Calculations on the (110) surface of LiAlH4 (space group P-43m) (8.5 Å film) with LDA yield a calculated E$_g$ of 3.37 eV.
Calculations on an I substitutional on Te (site 2 of 6) in a sheet of BiSb$_3$Te$_6$ (1 out of 12) with PW91 (remark: doubtful: it includes the strain energy of another functional's geometry) yield an energy of substitution of 0.13 eV.